Crystal & Case & Theory & Remark & Distance from the projectile to the nearest atom at 117.6 fs [Å] & Distance from the projectile to the nearest atom at 134.5 fs [Å] & Distance from the projectile to the nearest atom at 190.3 fs [Å] & Distance from the projectile to the nearest atom at 243.3 fs [Å] & Distance from the projectile to the nearest atom at 295.6 fs [Å] & Distance from the projectile to the nearest atom at 348.1 fs [Å] \\
\hline
adsorbate-free Pt(111) & one impact of a neutral 6.8 eV Xe atom, impact at 45° to the surface normal on a slab at 0 K, incoming line at perpendicular distances of 1.53 and 1.54 Å from two uppermost Pt atoms, depth positive below the highest host atom and negative above & r2SCAN molecular dynamics & one trajectory, not a mean & 2.21 & 2.36 & 2.76 & 3.52 & 3.83 & 4.53 \\